DFT results

optB88-vdW gives the (100) NiCoCaGe2 surface (I-4m2, no. 119) (5.9 Å slab) a density of states within about 0.2 eV of the Fermi level of 0.689 states/eV per atom, a spin polarisation near the Fermi level of -9.38 % and a largest spin moment on one atom of 0.450 μB.
DFT-PBEsol predicts that Pd4WV (P4/mmm, no. 123) has a density of states within about 0.4 eV of the Fermi level of 0.849 states/eV per atom.
rMS-RPBEl predicts that the (110) surface of Sr2MgZn (P4/mmm) (13.7 Å film) has a density of states within about 0.2 eV of the Fermi level of 0.851 states/eV per atom.
r2SCAN+rVV10 gives the (100) AgPdSrSi2 surface (I-4m2, no. 119) (4.3 Å slab) a work function of 3.37 eV.
DFT-r2SCAN gives a neutral Ti vacancy defect in MoCrTi2C4 (P-1, no. 2) (32-atom host supercell) a mean outward shift of the defect site's first shell of neighbours of 0.037 Å and a largest shift of a host atom of 0.156 Å.
DFT-HSE06 gives CrLaCl2F4 (I4/mmm, no. 139) a net moment of 0.38 μB/atom.
DFT-HSE06 gives MoYN3 (P2_1/m, no. 11) a hole mass (harmonic mean over directions) of 0.721 m_e.
PET-OMat-S (machine-learned potential) predicts that the (101) surface of MoCo3Al2 (P4/mmm) (10.5 Å film) has a surface energy of 2.61 J/m2.
DFT (LDA) gives NiPd3Pt4Sn4 (Cm) (remark: doubtful: it includes the strain energy of another functional's geometry) an energy of mixing from PdPtSn and NiPtSn in the P21/m structure of 23.61 meV/atom.
r2SCAN+D3(BJ)-ATM gives a neutral S vacancy defect (site 1 of 2) in AuSbS2 (P-1, no. 2) (32-atom supercell, elemental reference states) a defect formation energy of 1.66 eV.
DFT-PBEsol predicts that RuTa4 (I4/m, no. 87) (remark: without LO-TO splitting) has a top optical phonon of 200 cm-1.
DFT-r2SCAN gives the (10-10) surface of Zr6VGa2 (P-62m) (13.0 Å film) a surface energy of 1.79 J/m2.